hybrid DFT (HSE06) predicts that a sheet of In4S5Br (close pair) (remark: doubtful) has a CBM depth below vacuum of 4.2 eV.

r2SCAN+SOC gives the (001) surface of TaNb5Ru6 in Immm (12.6 Å film) (remark: doubtful: it includes the strain energy of another functional's geometry) a surface energy γ of 2.7 J m⁻².

hybrid DFT (HSE06) predicts that a (101) slab of tetragonal MgSc4Al5 in P4/mmm (d_slab = 12.5 Å) has an electronic density of states near the Fermi level (within about 0.2 eV) of 0.448 states/eV per atom.

MACE-MPA-0+D3(BJ) (machine-learned potential) predicts that bismuth-site cadmium in pyrochlore bismuth platinate (1 of 8 replaced) has a substitutional energy of 0.2 eV.

DFT-LDA gives germanium-site arsenic (10-fold site) in monoclinic HfTi3Ge2Si6 in C2 (1 of 6 replaced) an electronic density of states near the Fermi level (within about 0.4 eV) of 0.342 states/eV per atom.

DFT (r2SCAN) predicts that cubic PtAg3 in Pm-3m has a unit cell dimension a of 4.051 Å, a mass per unit volume of 12.95 g/cm^3, a mean nearest-neighbor separation of 2.865 Å and a shortest interatomic distance d_min of 2.865 Å.

r2SCAN+D3(BJ) predicts that trigonal Hf2TiTe6 in P-3m1 has a unit cell dimension a of 3.911 Å and a unit cell dimension c of 20.01 Å.

DFT (PBEsol) gives orthorhombic SrAl2Ge2 in Fmmm a V/N of 21 Å^3/atom.

DFT (r2SCAN) predicts that Br substituting for N in MoN in P3m1 (1 in 18) has a unit cell dimension a of 2.903 Å, a unit cell dimension c of 2.881 Å, an average distance from the dopant site to its 6 nearest neighbors of 2.431 Å and a volume change per atom of 4.340 %.

vdW-DF3-opt1 gives trigonal Cs3RbK2Bi2 in P3m1 a calculated gap between the highest occupied and lowest unoccupied levels of 0.000 eV.

HISS+SOC predicts that a (100) slab of monoclinic Ga3P2As in C2/m (d_slab = 11.8 Å) has a calculated Eg of 1.4 eV.

DFT (PBEsol) gives a (101) slab of tetragonal RbSrCl2Br in P4/mbm (d_slab = 9.4 Å) a CBM depth below vacuum of 2.3 eV.

DFT (r2SCAN) gives a (001) slab of orthorhombic KInS in Cmcm (d_slab = 15.0 Å) an ionization energy of 3.7 eV.

PBE0 gives neutral interstitial fluorine in trigonal Ga3Al2BAs6 in P3m1 (48 atoms/cell) (remark: doubtful: a missing or small moment may come from starting with too little spin, or none) a calculated largest gap near EF of 0.248 eV, a calculated gap between the highest occupied and lowest unoccupied levels of 0.000 eV, a net spin magnetic moment per cell of 0.000 μ_B and a maximum spin magnetic moment on a single atom of 0.000 μ_B.

DFT (PBEsol) predicts that S substituting for Se (site 3 of 3) in Ti5Se8 in C2/m (1 in 16) has an electronic density of states near the Fermi level (within about 0.4 eV) of 0.617 states/eV per atom.

HISS predicts that a (100) slab of tetragonal Ni7Ge2Si in I4/mmm (d_slab = 3.6 Å) (remark: doubtful: it includes the strain energy of another functional's geometry) has a surface energy γ of 1.8 J m⁻².

hybrid DFT (HSE06) predicts that a (110) slab of monoclinic La2Fe2P2N in C2/m (d_slab = 3.5 Å) (remark: doubtful: it includes the strain energy of another functional's geometry) has a surface energy γ of 1.1 J m⁻².

r2SCAN+rVV10 gives cobalt-site palladium (next to 6 Co, 1 Mg and 7 Ti) in rhombohedral MgTi3Co4 in R-3m (1 of 16 replaced) (remark: doubtful: it includes the strain energy of another functional's geometry) a substitutional energy of -0.3 eV.

r2SCAN+rVV10 predicts that palladium-site zinc in hexagonal CoPdNi2 in P-6m2 (1 of 9 replaced) (remark: doubtful: it includes the strain energy of another functional's geometry) has a substitutional energy of -1.1 eV.

vdW-DF2 gives monoclinic HfVO4 in C2/m a maximum spin magnetic moment on a single atom of 0.943 μ_B.

HSE12s predicts that a (0001) slab of rhombohedral ZrTi6Ge4 in R-3m (d_slab = 14.0 Å) has an electronic density of states near the Fermi level (within about 0.2 eV) of 0.770 states/eV per atom.

DFT (PBEsol) predicts that Al substituting for Sn (next to 3 Si and 1 Sn) in Sn3Si5 in P3m1 (8.33% Al) has an electronic density of states near the Fermi level (within about 0.4 eV) of 0.180 states/eV per atom.

HISS predicts that Sn substituting for I (site 2 of 2) in a sheet of LiInI4O12 (1 in 8) (remark: doubtful) has a calculated largest gap near EF of 3.661 eV.

hybrid DFT (HSE06) gives tetragonal trititanium aluminide in I4/mmm (remark: doubtful: it includes the strain energy of another functional's geometry) a formation energy from the elements of -0.3 eV atom⁻¹. Experiment gives Ti3Al (P63/mmc) a formation enthalpy of -23.5 kcal/mol (298 K).

DFT (PBEsol) predicts that a (110) slab of orthorhombic Sc3PdO in Cmcm (d_slab = 12.7 Å) has a surface energy γ of 1.5 J m⁻².

PET-OMat-S (machine-learned potential) predicts that iron-site tin (next to 8 Fe) in gupeiite (triiron silicide) (1 of 24 replaced) has a substitutional energy of 2.1 eV.

DFT (r2SCAN) predicts that monoclinic Ag2Au2Sn in Cm has a V/N of 19 Å^3/atom.

DFT (PBEsol) predicts that a (100) slab of orthorhombic Mg2CdZn2Se5 in Imm2 (d_slab = 8.2 Å) has a CBM depth below vacuum of 3.8 eV.

DFT (r2SCAN) predicts that germanium-site arsenic (site 1 of 11) in triclinic Ge11Si5 in P1 (1 of 44 replaced) (remark: doubtful) has a substitutional energy of 0.6 eV.

DFT (PBEsol) gives Mg3Zn9Al2 in Immm a V/N of 16 Å^3/atom.

DFT-LDA predicts that arsenic-site silicon in tetragonal ScAsTe in P4/nmm (1 of 8 replaced) (remark: doubtful) has a substitutional energy of 0.6 eV.

MACE-MPA-0+D3(BJ) (machine-learned potential) predicts that orthorhombic ScAgSnS4 in Imma has a V/N of 22 Å^3/atom.